Simulation summary

β-Ga2O3, arsenic atom occupying a gallium lattice site, Ga sublattice position coordinated by 6 O atoms, mean separation 2.00 Å, total spin magnetization 1 μB (charge state +1), 0 μB (charge state 0), metastable state of the +1 defect by r2SCAN + one-dimensional multiphonon theory with HSE06 coupling (remark: one charge is never the lowest (negative U); the host also self-traps holes; depends on where the coupling is taken; such values missed their lab check badly, and real capture can be far faster) => direct non-radiative multiphonon capture cross-section for holes at 300 K, defect initially in charge state 0 7.5e-19 cm²
beta-Si3N4, hafnium atom occupying a silicon lattice site neighboring a magnesium atom occupying a silicon lattice site, spin state with total moment 1 μB for defect charge +1 and 0 μB for defect charge 0, metastable form of the defect at charge 0 by HISS + one-dimensional multiphonon theory with HSE06 coupling (remark: from an extrapolated curve; near or past the s-wave limit, so it only shows fast capture; such values missed their lab check badly, and real capture can be far faster) => direct non-radiative multiphonon capture cross-section for holes at 300 K, defect initially in charge state 0 5.7e-14 cm²
wurtzite GaN (P63mc), Al on Ga's site next to Li on Ga's site, net spin 1 μB at charge -1 and 0 μB at charge -2 by DD-r2SCAN + one-dimensional multiphonon theory with HSE06 coupling (remark: such values missed their lab check badly, and real capture can be far faster) => direct multiphonon electron capture cross-section at 300 K, charge state -1 2.6e-24 cm²
Si, boron at a substitutional site neighboring a silicon self-interstitial, net spin moment: 1 μB for charge 0, 0 μB for charge -1 by DD-r2SCAN + one-dimensional multiphonon theory with HSE06 coupling (remark: one charge is never the lowest (negative U); from an extrapolated curve; other routes probably dominate; such values missed their lab check badly, and real capture can be far faster) => direct non-radiative multiphonon capture cross-section for holes at 300 K, defect initially in charge state -1 6.1e-19 cm²
4H-SiC (P63mc), Cl on C's site next to interstitial C, on the hexagonal site of C, net spin 1 μB at charge 0 and 0 μB at charge -1 by HSE06 + one-dimensional multiphonon theory (remark: it has rearranged away from the named sites; such values missed their lab check badly, and real capture can be far faster) => direct multiphonon electron capture cross-section at 300 K, charge state 0 1.5e-14 cm², direct multiphonon electron capture cross-section at 150 K, charge state 0 2.3e-14 cm², direct multiphonon electron capture cross-section at 450 K, charge state 0 1.1e-14 cm², direct multiphonon rate coefficient for electron capture at T = 300 K into the defect with initial charge q = 0 3e-07 cm³/s, E_σ for electron capture near 300 K, initial charge state q = 0 -0.02 eV
AlN, iron atom occupying an aluminum lattice site, net spin moment: 4 μB for charge +1, 5 μB for charge 0 by DD-r2SCAN + one-dimensional multiphonon theory with HSE06 coupling (remark: from an extrapolated curve; near or past the s-wave limit, so it only shows fast capture; such values missed their lab check badly, and real capture can be far faster) => direct non-radiative multiphonon capture cross-section for holes at 300 K, defect initially in charge state 0 3.5e-14 cm²
ZnO, selenium atom occupying an oxygen lattice site, net spin moment: 1 μB for charge +1, 0 μB for charge 0 by HSE06 + one-dimensional multiphonon theory (remark: from an extrapolated curve; such values missed their lab check badly, and real capture can be far faster) => direct non-radiative multiphonon capture cross-section for holes at 300 K, defect initially in charge state 0 2.5e-15 cm², direct non-radiative multiphonon capture cross-section for holes at 150 K, defect initially in charge state 0 3.6e-15 cm², direct non-radiative multiphonon capture cross-section for holes at 450 K, defect initially in charge state 0 1.9e-15 cm², nonradiative hole capture coefficient at 300 K, direct multiphonon emission, for a centre initially in charge state 0 2.2e-08 cm³/s, activation energy of the hole capture cross section near 300 K for charge state 0 -0.01 eV
monoclinic HfO2, lutetium atom occupying a hafnium lattice site neighboring a lutetium atom occupying a hafnium lattice site, spin state with total moment 1 μB for defect charge -1 and 0 μB for defect charge -2, metastable form of the defect at charge -2 by HISS + one-dimensional multiphonon theory with HSE06 coupling (remark: one charge is never the lowest (negative U); the pair isn't bound at some charges; the host also self-traps holes; from an extrapolated curve; near or past the s-wave limit, so it only shows fast capture; such values missed their lab check badly, and real capture can be far faster) => direct non-radiative multiphonon capture cross-section for holes at 300 K, defect initially in charge state -2 3.9e-12 cm²
rutile TiO2, mercury atom occupying a titanium lattice site, spin state with total moment 0 μB for defect charge 0 and 1 μB for defect charge -1, metastable form of the defect at charge 0 by HSE06 + one-dimensional multiphonon theory (remark: one charge is never the lowest (negative U); depends on the cell's size; the host also self-traps holes; other routes probably dominate; such values missed their lab check badly, and real capture can be far faster) => direct non-radiative multiphonon capture cross-section for holes at 300 K, defect initially in charge state -1 2.3e-18 cm², direct non-radiative multiphonon capture cross-section for holes at 150 K, defect initially in charge state -1 3.9e-18 cm², direct non-radiative multiphonon capture cross-section for holes at 450 K, defect initially in charge state -1 1.6e-18 cm², nonradiative hole capture coefficient at 300 K, direct multiphonon emission, for a centre initially in charge state -1 1.7e-11 cm³/s, activation energy of the hole capture cross section near 300 K for charge state -1 -0.02 eV